Simulation summary

With r²SCAN, we obtain for a La dopant on a Ta site (La_Ta) in wolframite-type gallium tantalate [P2/c, monoclinic] (1 in 8) a total spin magnetic moment of the cell of 2 μ_B and a largest atomic spin magnetic moment of 0.398 μ_B.
Calculations on a neutral Cl vacancy defect (Vac_Cl) (site 1 of 2) in Cl5Cs2Ni [I4mm, tetragonal] (32-atom cell) with GGA-PBEsol yield a total spin magnetic moment of the cell of 3 μ_B and a largest atomic spin magnetic moment of 0.619 μ_B.
Calculations on a Bi dopant on a Te site (Bi_Te) (next to 1 Cd and 3 Hg) in Cd2HgTe4Zn [R3m, rhombohedral] (1 in 16) with GGA-PBEsol (remark: doubtful: the moment doesn't fit the electron count, so bands are partly filled on this k-mesh) yield a total spin magnetic moment of the cell of 0.556 μ_B and a largest atomic spin magnetic moment of 0.109 μ_B.
Calculations on a Cr dopant on a Mo site (Cr_Mo) in cubic perovskite BaMoO3 (1 in 8) with LDA (remark: doubtful) yield a total spin magnetic moment of the cell of 3.151 μ_B.
With r2SCAN+rVV10, we obtain for a Sb dopant on a Se site (Sb_Se) in CoK5O2Se [P4/mmm, tetragonal] (1 in 4) a total spin magnetic moment of the cell of 9 μ_B and a largest atomic spin magnetic moment of 1.910 μ_B.
With r2SCAN+rVV10, we obtain for a Cd dopant on a Ga site (Cd_Ga) in BaGaO5Ta [C2/c, monoclinic] (1 in 4) a total spin magnetic moment of the cell of 1 μ_B and a largest atomic spin magnetic moment of 0.196 μ_B.
With GAM, we obtain for a Mn dopant on a Cu site (Mn_Cu) in CuInSiTe4 [I-4, tetragonal] (1 in 5) (remark: doubtful: the moment doesn't fit the electron count, so bands are partly filled on this k-mesh) a total spin magnetic moment of the cell of 4.752 μ_B and a largest atomic spin magnetic moment of 4.272 μ_B.
With r2SCAN+rVV10, we obtain for an Al dopant on a C site (Al_C) in rubidium carbodiimide (Rb2CN2) [C2/m, monoclinic] (1 in 7) a total spin magnetic moment of the cell of 1 μ_B and a largest atomic spin magnetic moment of 0.383 μ_B.